(20-1)-oriented monoclinic MnTe2S6 surface (C2/m), outermost layer 2 S, subsurface S, from the bulk band edges | r2SCAN+rVV10 | CBM depth below vacuum 5.51 eV
monoclinic Bi2AgSe3Cl (P21/m), silver-on-bismuth antisite, crystallographic site 2e, x/a = 0.19, y/b = 0.25, z/c = 0.93 | r2SCAN+rVV10 with HSE06 band edges (remark: further charges may be stable) | (0/-1) level relative to the valence band maximum 0.00 eV | (0/-1) level's depth below the conduction band minimum 1.10 eV | (-1/-2) level relative to the valence band maximum 0.01 eV | (-1/-2) level's depth below the conduction band minimum 1.10 eV
Mg4Sb2O9 (P-3c1), interstitial Mg | HSE (remark: further charges may be stable) | (+2/+1) level relative to the valence band maximum 4.20 eV | (+2/+1) level's depth below the conduction band minimum 0.63 eV
rhombohedral ordered ZnSe0.75S0.25 (R3m), vacancy on the zinc sublattice, at (0, 0, 0.25), Wyckoff 3a | r2SCAN with HSE06 band edges | no. of unpaired e⁻ (charge -1) 1 | no. of unpaired e⁻ (charge -2) 0.00
CdSe0.9Te0.1 (P63mc), configurationally random alloy | r2SCAN+rVV10 | mean separation between nearest-neighbor cadmium and selenium atoms 2.65 Å | mean separation between nearest-neighbor cadmium and tellurium atoms 2.79 Å
monoclinic LiGaCl4 (lithium tetrachlorogallate) (P21/c), (100) facet, outermost layer Cl, subsurface Li, from the bulk band edges | HSE | CBM depth below vacuum 2.74 eV
theta-aluminum oxide, hydrogen interstitial paired with a vacancy on the aluminum sublattice | PBE0 (remark: v_Al(-3) may not be converged) | binding energy Eb for V_Al^{-3} + H_i^{+1} ⇌ (V_Al–H_i)^{-2} (positive means attraction) 3.14 eV
rhombohedral InZnPS (R3m), vacancy on the phosphorus sublattice, in the growth environment that most promotes this defect | r2SCAN with HSE06 band edges (remark: further charges may be stable) | defect formation energy E^f for a mid-gap Fermi level 1.56 eV
MgAlF5 (Immm), (101) surface, ending in half a plane of AlF2 over F | r²SCAN | change in distance of the outermost Al atoms from the slab midplane on relaxation -0.29 Å
(001)-oriented δ′-dititanium nitride surface (I41/amd), outermost layer Ti, subsurface N | r²SCAN | scalar surface stress ½ Tr f (positive if tensile) 3.2 N/m
(010)-oriented triclinic CrY6Ge2S14 surface (P1), outermost layer S, subsurface S and Y, from the bulk band edges | r²SCAN | ionisation energy 4.38 eV
(101)-oriented tetragonal ZnCu2Sr2O2S2 surface (I4/mmm), outermost layer half a plane of ZnO, subsurface S | r²SCAN | surface energy γ 0.84 J/m²
InP (F-43m), Ga migration by the interstitial mechanism, zinc-blende, charge +3 | r²SCAN | energy barrier for three-dimensional migration 1.39 eV
cubic Fe3Ge (Pm-3m), Ga in dilute solid solution | r²SCAN (remark: it replaces Ge) | enthalpy of dissolution per solute atom at saturation -0.01 eV | volume change -1.1 Å³ per solute atom | impurity moment μ_imp -0.2 μ_B
AlN0.967As0.033 (P63mc), configurationally random alloy | r²SCAN | ΔE_mix 56.8 meV per atom | regular-solution interaction parameter 3.523 eV per shared site | crystallographic density Dx 3.34 g/cm³ | excess volume over the linear Vegard interpolation between end members -0.1 %
tetragonal AgGaGeS4 (AGGS) (I-4), hydrogen interstitial | r2SCAN with HSE06 band edges | no-phonon line energy for hole trapping by the defect in charge state -1 1.66 eV | Franck–Condon relaxation energy on hole trapping by the -1 charge state 0.54 eV | ⟨ħω⟩ (h⁺ capture, initial q = -1) 36 meV | lower bound on the HR factor for hole capture at charge -1 15.0 | classical barrier for nonradiative hole capture in charge state -1 0.59 eV | PL band maximum ħω_max for radiative capture of a VBM hole in charge state -1 1.12 eV
Ruddlesden-Popper strontium orthostannate (I4/mmm), vacancy on the oxygen sublattice, crystallographic site 4e, x/a = 0, y/b = 0, z/c = 0.16 | r2SCAN with HSE06 band edges (remark: further charges may be stable) | no-phonon line energy for hole trapping by the defect in charge state 0 2.77 eV | Franck–Condon relaxation energy on hole trapping by the 0 charge state 2.02 eV | ⟨ħω⟩ (h⁺ capture, initial q = 0) 28 meV | lower bound on the HR factor for hole capture at charge 0 71.6 | classical barrier for nonradiative hole capture in charge state 0 0.07 eV
orthorhombic PtBi2 (platinum dibismuthide) (Pbca), (001) facet, outermost layer Bi, subsurface Pt | r2SCAN+rVV10 | E_vac − EF 4.50 eV
TmIr2 (Fd-3m), (111) surface, ending in half a plane of Tm over 3 Ir | r²SCAN | E_vac − EF 3.24 eV
(10-1)-oriented monoclinic VCa2N3 surface (C2/c), outermost layer CaV, subsurface CaN2, from the bulk band edges | HSE | ionisation energy 3.64 eV
2H-MoS2 (P63/mmc), Gd on Mo's site | r2SCAN+rVV10 with HSE06 band edges (remark: further charges may be stable; 4f levels left out) | (0/-1) level relative to the valence band maximum 0.16 eV | (0/-1) level's depth below the conduction band minimum 1.32 eV
HfO2 (Pca21), Mg on Hf's site next to Ta on Hf's site | r²SCAN (remark: some electrons of Mg_Hf–Ta_Hf(-6) may be the host's own; Mg_Hf–Ta_Hf(-6) may not be converged; some electrons of Mg_Hf–Ta_Hf(-7) may be the host's own; Mg_Hf–Ta_Hf(-7) may not be converged) | (-6/-7) level relative to the valence band maximum 5.21 eV
triclinic tungsten(VI) oxide, interstitial oxygen | r2SCAN with HSE06 band edges | no. of unpaired e⁻ (charge +2) 0.00 | no. of unpaired e⁻ (charge +1) 1 | no. of unpaired e⁻ (charge 0) 0.00 | no. of unpaired e⁻ (charge -2) 0.00
Rb2GeS3 (C2/m), (001) surface, ending in S over Rb, from the bulk band edges | HSE | CBM depth below vacuum 2.23 eV
(010)-oriented monoclinic Sn2SiS4 surface (P21/c), outermost layer S, subsurface S and S | r2SCAN+rVV10 | change in distance of the outermost S atoms from the slab midplane on relaxation 0.01 Å
(100)-oriented monoclinic ZnBa2SbP surface (P21/m), outermost layer P, subsurface Ba, from the bulk band edges | r2SCAN+rVV10 | ionisation energy 3.04 eV
cubic Mg6GeO8 (Fm-3m), germanium-on-magnesium antisite, in the growth environment that most promotes this defect | r2SCAN with HSE06 band edges (remark: further charges may be stable) | formation energy at the VBM for charge state +2 -4.96 eV | formation energy at the VBM for charge state +1 -0.64 eV | formation energy at the VBM for charge state 0 3.16 eV
diamond cubic silicon (Fd-3m), chlorine interstitial paired with substitutional selenium | HSE | binding energy Eb for EF at the VBM (positive means attraction) 0.13 eV | binding energy Eb for EF at midgap (positive means attraction) 1.24 eV | binding energy Eb for EF at the CBM (positive means attraction) 1.57 eV | binding energy Eb for neutral pair from neutral constituents (positive means attraction) 1.57 eV
tetragonal ordered BeSe0.5S0.5 (I-42d), vacancy on the beryllium sublattice | r2SCAN with HSE06 band edges (remark: further charges may be stable) | luminescence band width at 300 K for capture of an electron by the defect with charge -1 0.36 eV
rhombohedral In2Zn3Se6 (R3), selenium-on-indium antisite, at (0, 0, 0.16), Wyckoff 3a | r2SCAN+rVV10 with HSE06 band edges | (+1/0) level relative to the valence band maximum 0.73 eV | (+1/0) level's depth below the conduction band minimum 1.16 eV | (0/-1) level relative to the valence band maximum 1.05 eV | (0/-1) level's depth below the conduction band minimum 0.84 eV
K2Pb(SO4)2 (R-3m), interstitial H, in the growth that favours it most | r2SCAN with HSE06 band edges | formation energy at the VBM for charge state +1 -1.65 eV | formation energy at the VBM for charge state 0 3.36 eV | formation energy at the VBM for charge state -1 6.70 eV
tetragonal RhTi2 (I4/mmm), neutral vacancy on the titanium sublattice, Ti-rich limit | r²SCAN (remark: ends as Rh on Ti's site beside a vacancy of Rh) | unrelaxed E_form 3.67 eV | change in total magnetic moment 0.0 μ_B